First-principles data

BLYP run on C15 CaAl2 finished: cell parameter a = 8.106 Å; vs lab value: a = 8.038 Å (Cu2Mg type)
TASK run on high-temperature Ru2Ge3, single point on the r2SCAN geometry finished: calculated min. direct gap = 0.44 eV; vs lab value: band gap 0.34 eV (tetragonal (high-temperature), high-temperature phase, from resistivity, resistivity vs temperature)